compound, case, functional, remark, result
aqueous cleavage of the Si-O bond of Si(OH)2-O in the ring Si(OH)2O(SiH2O)4 (a cluster model of SiO2) by water (helped by H3PO4), "3 additional explicit water molecules, 1 M etchant, associative mechanism", ωB97M-V/SMD//B3LYP-D4, this method missed its lab check, gas-phase electronic part of the Gibbs energy barrier at 25 °C 50.0 kJ/mol; continuum solvation part of the Gibbs energy barrier at 25 °C -30.7 kJ/mol; zero-point part of the Gibbs energy barrier at 25 °C 5.0 kJ/mol; thermal enthalpy part of the Gibbs energy barrier at 25 °C -3.7 kJ/mol; entropic (-TΔS) part of the Gibbs energy barrier at 25 °C 68.2 kJ/mol
layered hexagonal (held flat) AlN with compensating vacancies on 2.08% of the cation sites and compensating vacancies on 2.08% of the N sites, fully relaxed Al₄₇N₄₇ supercell, r²SCAN, -, lattice constant a 3.302 Å; lattice constant c 4.137 Å
"bare HfO₂(001) (monoclinic, rearranged, 0.9 HF adsorbed per nm²)", surface area of 1.05 nm² per cell, r²SCAN+rVV10, -, number of broken back bonds in the cell 0.0
surface step AlH(N(CH₃)₃)* → AlH* + N(CH₃)₃* on the Al/Ni-terminated NiAl(110) surface, -, r²SCAN+rVV10//rev-vdW-DF2, the same calculation in rev-vdW-DF2 missed its lab check, activation barrier from the adsorbed reactant 0.76 eV